Task: estimate the PBEsol+DMFT result for a (001) slab of Ni2Fe3Mn (C2/m) (film 10.4 angstroms in thickness).
Answer: largest lasting magnetic moment of any d shell in the paramagnetic regime 3.684 μ_B and max. instantaneous d moment 3.808 μ_B

Q: What does WC give for Cu4NiRh (P4/mmm)?
A: The electronic density of states near the Fermi level (within about 0.4 eV) is 0.917 states/eV per atom.

Task: estimate the PBEsol result for a neutral Sn-on-As antisite in Sn3Sb2As (I4/mmm) (30-atom cell).
Answer: electronic density of states near the Fermi level (within about 0.4 eV) 0.471 states/eV per atom

Q: What does TM give for a (100) slab of AgAu2Pd6 (C2/m) (film 8.4 angstroms in thickness) (remark: doubtful: it includes the strain energy of another functional's geometry)?
A: The E_surf is 2.04 J/m^2.

Task: estimate the LDA result for Mo substituting for Sb (site 4 of 4) in Sb4Te3 (C2/m) (1 in 24).
Answer: net spin magnetization integrated over the cell 2.979 μ_B and highest spin magnetic moment among all atomic sites 2.296 μ_B

Q: What does r2SCAN+D3(BJ) give for a nanosheet of Sn2S3Se (P-1) (thickness 1 layer) (remark: doubtful)?
A: The orientationally averaged effective hole mass (harmonic average) is 0.482 m_0.

Q: What does PBEsol give for CuSr2Ge2 (C2/m)?
A: The V/N is 24.5 A^3/atom.

Task: estimate the r2SCAN+rVV10 result for Ga2In4Te3Se3 (Cm).
Answer: orientationally averaged effective hole mass (harmonic average) 0.218 m_0

Task: estimate the HSE06 result for a (010) slab of Al2BAs3 (Imm2) (film 22.8 angstroms in thickness).
Answer: average nearest-neighbour interatomic distance 2.219 Å, extent of the slab's atomic coordinates along the surface normal 21.00 Å and minimum nearest-neighbour distance 2.082 Å

Task: estimate the HSE06 result for Hf replacing Zr (Hf_Zr) in GaPtZr4 (I422) (1 of 16 replaced) (remark: doubtful: the cells may differ in a second way, such as a distortion that only some of them made, so their differences needn't come from the stated change).
Answer: electronic density of states near the Fermi level (within about 0.4 eV) 0.745 states/eV per atom

Task: estimate the r2SCAN result for Hg replacing Cu (Hg_Cu) (site 2 of 3) in Cu3Ag3P2S8 (P1) (1 of 6 replaced) (remark: doubtful: the result may have an error that comes from the set-up or the analysis).
Answer: average distance from the dopant site to its 4 nearest neighbors 2.734 Å

Q: What does HSE06 give for Mg3HfNi4 (P4/mmm)?
A: The electronic density of states near the Fermi level (within about 0.2 eV) is 0.525 states/eV per atom.

Task: estimate the AM05 result for Al3Pt4MgCa2 (P-4m2).
Answer: electronic density of states near the Fermi level (within about 0.4 eV) 0.443 states/eV per atom

Q: What does BLYP give for Sr replacing Ba (Sr_Ba) in Ir3Ba2O9 (I23) (1 of 4 replaced)?
A: The electronic density of states near the Fermi level (within about 0.4 eV) is 0.562 states/eV per atom.

Q: What does r2SCAN give for Ga4P2AsSb (P2221)?
A: The theoretical largest spacing between adjacent energy levels near the Fermi level is 0.935 eV and the theoretical gap between the highest occupied and lowest unoccupied levels is 0.935 eV.

Q: What does SCAN+rVV10 give for the (10-10) surface of MgScGa (P63/mmc) (12.3 Å film)?
A: The WF is 3.95 eV.

Task: estimate the HSE06 result for a thin film exposing the (100) face of TiSrN2 (ca. 10 Å thick).
Answer: electron affinity (EA) 1.52 eV

Q: What does r2SCAN give for Ta5Nb (R-3m)?
A: The V/N is 18.6 A^3/atom.

Task: estimate the SevenNet-l3i5 (machine-learned potential) result for a neutral Ga-on-Al antisite defect (Ga_Al) (site 5 of 6) in Al6GaP6As (R3m) (42-site supercell, all Δμ = 0 relative to the elemental phases).
Answer: E_form 0.41 eV

Q: What does r2SCAN give for the (110) surface of Sr2Ru3O8 (C2/m) (10.8 Å film)?
A: The average nearest-neighbour interatomic distance is 2.006 Å, the extent of the slab's atomic coordinates along the surface normal is 9.624 Å and the minimum nearest-neighbour distance is 1.778 Å.

Task: estimate the OFR2 result for TiSr3Ba3O8 (C2/m) (remark: doubtful: it includes the strain energy of another functional's geometry).
Answer: mixing energy relative to Sr6TiO8 and Ba6TiO8 in the Fm-3m structure 25.19 meV per atom

Q: What does HSE06 give for a (010) slab of Al2GaInN4 (C2/m) (film 6.0 angstroms in thickness)?
A: The electron affinity (EA) is 4.47 eV.

Task: estimate the HISS result for Hf2Mo3Si4 (P21/c).
Answer: theoretical E_g 0.00 eV

Task: estimate the r2SCAN+rVV10 result for As substituting for S (next to 3 Pt) in ZrPt2S2Se4 (P3m1) (25% As).
Answer: electronic density of states near the Fermi level (within about 0.4 eV) 0.217 states/eV per atom